DFT results

dried a-SiO2 with strained, exposed Si sites and 1.4 free OH/nm², tetrakis(dimethylamido)hafnium adsorbed on a full inhibitor layer of butanethiol (bound by BuSH → C4H9S* + H*; 0.7 per nm²), 1.45 nm² cell by transition-state theory on ωB97M-V//r2SCAN+rVV10 (remark: not checked against measurements; one patch of a glass that a learned potential made; the slab has a lower form; with estimated vibrations) → k_B T² d ln k_des/dT for molecular desorption at 250 °C 2.12 eV, log10 k_des (k_des in s⁻¹) for desorption of the intact molecule at 150 °C -0.9, log10 k_des (k_des in s⁻¹) for desorption of the intact molecule at 250 °C 4.0, log10 k_des (k_des in s⁻¹) for desorption of the intact molecule at 350 °C 7.3
a-Si3N4 with an areal density of 4.3 per nm² for NH2 and 4.3 per nm² for NH, (1-ethyl-1,4-cyclohexadiene)(ethylbenzene)ruthenium adsorbed on a full inhibitor layer of acetylacetone (enol) (bound by Hacac + NH2* → C5H7O2* + NH3; 3.4 per nm²), less one molecule per cell,, 1.16 nm² cell by transition-state theory on HSE06-D3(BJ)//r2SCAN+rVV10 (remark: not checked against measurements; one patch of a glass that a learned potential made; the slab has a lower form; with estimated vibrations) → k_B T² d ln k_des/dT for molecular desorption at 250 °C 0.73 eV, log10 k_des (k_des in s⁻¹) for desorption of the intact molecule at 150 °C 10.4, log10 k_des (k_des in s⁻¹) for desorption of the intact molecule at 250 °C 12.1